Relaxed structures from a DFT study of these cases:
- bis(cyclopentadienyl)ruthenium adsorbed on bare TiC(100)
- the reaction RuCp2 → C10H9Ru* + H* (by C-H scission; RuCp2 = bis(cyclopentadienyl)ruthenium) on bare TiC(100)
- the reaction RuCp2 → Ru(C5H5)* + C5H5* (RuCp2 = bis(cyclopentadienyl)ruthenium) on bare TiC(100)

They can include metastable forms and reference structures, such as a clean host or a free molecule. Learned potentials proposed many of the starting structures, and made any amorphous part.

A slab (C62H10RuTi52), relaxed in r2SCAN+rVV10 with the first 52 atoms held:
125
Lattice="11.0156 0 0 0 11.0156 0 0 0 27.5" pbc="T T F"
C 0 0 6
Ti 2.118 0.424 6
C 4.237 0.847 6
Ti 6.355 1.271 6
C 8.474 1.695 6
Ti 10.592 2.118 6
C 1.695 2.542 6
Ti 3.813 2.966 6
C 5.932 3.389 6
Ti 8.05 3.813 6
C 10.168 4.237 6
Ti 1.271 4.66 6
C 3.389 5.084 6
Ti 5.508 5.508 6
C 7.626 5.932 6
Ti 9.745 6.355 6
C 0.847 6.779 6
Ti 2.966 7.203 6
C 5.084 7.626 6
Ti 7.203 8.05 6
C 9.321 8.474 6
Ti 0.424 8.897 6
C 2.542 9.321 6
Ti 4.66 9.745 6
C 6.779 10.168 6
Ti 8.897 10.592 6
Ti 0 0 8.16
C 2.118 0.424 8.16
Ti 4.237 0.847 8.16
C 6.355 1.271 8.16
Ti 8.474 1.695 8.16
C 10.592 2.118 8.16
Ti 1.695 2.542 8.16
C 3.813 2.966 8.16
Ti 5.932 3.389 8.16
C 8.05 3.813 8.16
Ti 10.168 4.237 8.16
C 1.271 4.66 8.16
Ti 3.389 5.084 8.16
C 5.508 5.508 8.16
Ti 7.626 5.932 8.16
C 9.745 6.355 8.16
Ti 0.847 6.779 8.16
C 2.966 7.203 8.16
Ti 5.084 7.626 8.16
C 7.203 8.05 8.16
Ti 9.321 8.474 8.16
C 0.424 8.897 8.16
Ti 2.542 9.321 8.16
C 4.66 9.745 8.16
Ti 6.779 10.168 8.16
C 8.897 10.592 8.16
Ti 2.117 0.418 10.305
C 4.235 0.85 10.336
Ti 6.354 1.272 10.31
C 8.479 1.697 10.312
Ti 10.58 2.118 10.28
C 1.699 2.545 10.326
Ti 3.826 2.968 10.304
C 5.924 3.393 10.33
Ti 8.053 3.819 10.287
C 10.163 4.237 10.311
Ti 1.272 4.66 10.296
C 3.391 5.07 10.344
Ti 5.506 5.503 10.306
C 7.627 5.931 10.314
Ti 9.746 6.356 10.286
C 0.843 6.78 10.313
Ti 2.968 7.209 10.307
C 5.083 7.631 10.331
Ti 7.202 8.053 10.303
C 9.325 8.474 10.315
Ti 0.419 8.895 10.29
C 2.544 9.317 10.334
Ti 4.661 9.738 10.272
C 6.778 10.166 10.329
Ti 8.902 10.59 10.287
C 11.009 11.013 10.315
Ti 11.003 0.003 12.39
Ti 4.22 0.858 12.415
Ti 8.48 1.698 12.378
Ti 1.625 2.533 12.368
Ti 5.994 3.41 12.437
Ti 10.164 4.245 12.385
Ti 3.358 5.126 12.433
Ti 7.643 5.939 12.384
Ti 0.83 6.77 12.384
Ti 5.106 7.568 12.424
Ti 9.326 8.466 12.393
Ti 2.469 9.307 12.424
Ti 6.845 10.184 12.411
C 2.077 0.437 12.485
C 6.403 1.272 12.471
C 10.592 2.123 12.498
C 8.06 3.816 12.499
C 1.242 4.67 12.478
C 5.518 5.528 12.502
C 9.743 6.352 12.497
C 2.939 7.167 12.5
C 7.234 8.031 12.491
C 0.419 8.895 12.508
C 4.661 9.756 12.508
C 8.9 10.59 12.503
C 3.847 2.927 12.639
C 4.147 2.581 14.197
Ru 4.62 9.647 14.336
H 4.037 1.479 14.44
H 2.03 3.314 14.685
H 6.361 2.595 14.802
C 5.412 3.114 14.812
C 3.098 3.467 14.784
C 5.111 4.244 15.508
C 3.696 4.501 15.451
H 5.113 7.209 15.836
H 3.186 5.34 15.903
H 2.618 8.239 15.897
H 5.827 4.852 16.044
C 4.857 8.244 16.001
C 3.537 8.789 16.033
H 6.857 9.234 16.164
C 5.781 9.318 16.176
C 3.647 10.199 16.236
C 5.034 10.525 16.325
H 2.823 10.893 16.293
H 5.448 0.496 16.464

A slab (C62H10RuTi52), relaxed in r2SCAN+rVV10 with the first 52 atoms held:
125
Lattice="11.0156 0 0 0 11.0156 0 0 0 27.5" pbc="T T F"
C 0 0 6
Ti 2.118 0.424 6
C 4.237 0.847 6
Ti 6.355 1.271 6
C 8.474 1.695 6
Ti 10.592 2.118 6
C 1.695 2.542 6
Ti 3.813 2.966 6
C 5.932 3.389 6
Ti 8.05 3.813 6
C 10.168 4.237 6
Ti 1.271 4.66 6
C 3.389 5.084 6
Ti 5.508 5.508 6
C 7.626 5.932 6
Ti 9.745 6.355 6
C 0.847 6.779 6
Ti 2.966 7.203 6
C 5.084 7.626 6
Ti 7.203 8.05 6
C 9.321 8.474 6
Ti 0.424 8.897 6
C 2.542 9.321 6
Ti 4.66 9.745 6
C 6.779 10.168 6
Ti 8.897 10.592 6
Ti 0 0 8.16
C 2.118 0.424 8.16
Ti 4.237 0.847 8.16
C 6.355 1.271 8.16
Ti 8.474 1.695 8.16
C 10.592 2.118 8.16
Ti 1.695 2.542 8.16
C 3.813 2.966 8.16
Ti 5.932 3.389 8.16
C 8.05 3.813 8.16
Ti 10.168 4.237 8.16
C 1.271 4.66 8.16
Ti 3.389 5.084 8.16
C 5.508 5.508 8.16
Ti 7.626 5.932 8.16
C 9.745 6.355 8.16
Ti 0.847 6.779 8.16
C 2.966 7.203 8.16
Ti 5.084 7.626 8.16
C 7.203 8.05 8.16
Ti 9.321 8.474 8.16
C 0.424 8.897 8.16
Ti 2.542 9.321 8.16
C 4.66 9.745 8.16
Ti 6.779 10.168 8.16
C 8.897 10.592 8.16
Ti 2.113 0.424 10.302
Ti 6.358 1.276 10.303
C 8.477 1.697 10.317
Ti 10.584 2.119 10.287
C 1.698 2.545 10.338
Ti 3.816 2.986 10.318
C 5.927 3.393 10.333
Ti 8.057 3.817 10.289
C 10.163 4.236 10.316
Ti 1.268 4.661 10.301
C 3.39 5.079 10.331
Ti 5.512 5.503 10.296
C 7.629 5.933 10.316
Ti 9.742 6.355 10.29
C 0.844 6.779 10.315
Ti 2.96 7.204 10.291
C 5.084 7.633 10.326
Ti 7.209 8.05 10.291
C 9.322 8.473 10.316
Ti 0.413 8.894 10.286
C 2.546 9.317 10.33
Ti 4.667 9.731 10.288
C 6.777 10.166 10.325
Ti 8.904 10.591 10.286
C 11.01 11.014 10.315
C 4.236 0.847 10.354
Ti 4.228 0.836 12.388
Ti 8.478 1.692 12.386
Ti 1.633 2.529 12.399
Ti 5.991 3.413 12.418
Ti 10.166 4.243 12.392
Ti 3.381 5.144 12.415
Ti 7.634 5.94 12.389
Ti 0.83 6.776 12.384
Ti 5.101 7.589 12.381
Ti 9.32 8.47 12.395
Ti 2.488 9.307 12.385
Ti 6.825 10.179 12.381
Ti 11.006 11.009 12.386
C 2.096 0.416 12.486
C 6.375 1.26 12.483
C 10.587 2.115 12.509
C 8.049 3.813 12.506
C 1.238 4.667 12.484
C 5.524 5.538 12.48
C 9.742 6.357 12.499
C 2.953 7.194 12.503
C 7.212 8.047 12.5
C 0.416 8.896 12.5
C 8.896 10.59 12.495
C 3.806 2.965 12.627
C 4.645 9.749 12.581
H 4.928 9.507 13.643
C 4.052 3.347 14.034
H 5.957 2.251 14.624
H 2.322 4.711 14.607
C 5.214 2.999 14.873
C 3.293 4.305 14.861
H 3.016 10.652 15.149
H 0.846 1.22 15.196
C 2.768 0.336 15.933
C 1.614 1.176 15.955
Ru 3.409 2.433 15.95
C 5.164 3.739 16.087
C 3.991 4.537 16.08
H 5.892 3.683 16.882
H 3.663 5.197 16.869
C 3.525 0.588 17.117
C 1.656 1.948 17.154
H 4.452 0.109 17.392
H 0.924 2.679 17.462
C 2.837 1.586 17.871
H 3.158 2 18.815

A slab (C62H10RuTi52), relaxed in r2SCAN+rVV10 with the first 52 atoms held:
125
Lattice="11.0156 0 0 0 11.0156 0 0 0 27.5" pbc="T T F"
C 0 0 6
Ti 2.118 0.424 6
C 4.237 0.847 6
Ti 6.355 1.271 6
C 8.473 1.695 6
Ti 10.592 2.118 6
C 1.695 2.542 6
Ti 3.813 2.966 6
C 5.931 3.389 6
Ti 8.05 3.813 6
C 10.168 4.237 6
Ti 1.271 4.66 6
C 3.389 5.084 6
Ti 5.508 5.508 6
C 7.626 5.931 6
Ti 9.745 6.355 6
C 0.847 6.779 6
Ti 2.966 7.203 6
C 5.084 7.626 6
Ti 7.203 8.05 6
C 9.321 8.473 6
Ti 0.424 8.897 6
C 2.542 9.321 6
Ti 4.66 9.745 6
C 6.779 10.168 6
Ti 8.897 10.592 6
Ti 0 0 8.16
C 2.118 0.424 8.16
Ti 4.237 0.847 8.16
C 6.355 1.271 8.16
Ti 8.473 1.695 8.16
C 10.592 2.118 8.16
Ti 1.695 2.542 8.16
C 3.813 2.966 8.16
Ti 5.931 3.389 8.16
C 8.05 3.813 8.16
Ti 10.168 4.237 8.16
C 1.271 4.66 8.16
Ti 3.389 5.084 8.16
C 5.508 5.508 8.16
Ti 7.626 5.931 8.16
C 9.745 6.355 8.16
Ti 0.847 6.779 8.16
C 2.966 7.203 8.16
Ti 5.084 7.626 8.16
C 7.203 8.05 8.16
Ti 9.321 8.473 8.16
C 0.424 8.897 8.16
Ti 2.542 9.321 8.16
C 4.66 9.745 8.16
Ti 6.779 10.168 8.16
C 8.897 10.592 8.16
C -0.001 0.004 10.313
Ti 2.118 0.426 10.295
C 4.237 0.849 10.315
Ti 6.357 1.271 10.291
C 8.472 1.693 10.315
Ti 10.595 2.117 10.303
C 1.694 2.545 10.327
Ti 3.81 2.967 10.302
C 5.934 3.39 10.317
Ti 8.048 3.813 10.293
C 10.166 4.238 10.333
Ti 1.269 4.67 10.336
C 3.39 5.087 10.333
Ti 5.511 5.509 10.293
C 7.623 5.931 10.317
Ti 9.753 6.354 10.308
C 0.847 6.779 10.312
Ti 2.958 7.198 10.307
C 5.086 7.628 10.315
Ti 7.2 8.05 10.293
C 9.322 8.471 10.321
Ti 0.427 8.879 10.31
C 2.541 9.321 10.321
Ti 4.662 9.745 10.291
C 6.778 10.168 10.315
Ti 8.896 10.591 10.29
Ti 4.247 0.847 12.386
Ti 8.471 1.684 12.389
Ti 1.699 2.52 12.426
Ti 5.937 3.381 12.392
Ti 10.119 4.224 12.418
Ti 3.44 5.093 12.418
Ti 7.622 5.937 12.394
Ti 5.087 7.635 12.391
Ti 9.306 8.48 12.392
Ti 2.553 9.333 12.391
Ti 6.778 10.17 12.395
Ti 11.009 11.005 12.385
C 2.122 0.433 12.49
C 6.355 1.273 12.497
C 10.573 2.11 12.493
C 3.835 2.964 12.494
C 8.047 3.815 12.502
C 1.269 4.676 12.504
C 5.508 5.512 12.505
C 9.71 6.365 12.501
Ti 0.849 6.775 12.493
C 2.993 7.228 12.499
C 7.199 8.059 12.499
C 0.414 8.94 12.477
C 4.663 9.754 12.498
C 8.887 10.597 12.493
H 0.656 7.744 14.145
Ru 1.228 4.848 14.51
H 1.839 1.817 14.595
C 0.82 6.952 14.944
C 1.651 2.739 15.142
H 10.452 2.717 15.42
H 3.698 3.583 15.433
H 2.921 7.628 15.444
H 9.641 6.78 15.472
C 0.387 3.17 15.654
C 2.643 3.628 15.661
C 10.631 7.068 15.8
C 1.9 7.52 15.784
C 0.614 4.247 16.56
C 2.009 4.531 16.565
C 10.983 7.606 17
C 1.385 7.888 16.99
H 10.876 4.78 17.115
H 2.492 5.315 17.122
H 10.317 7.804 17.83
H 1.936 8.326 17.812
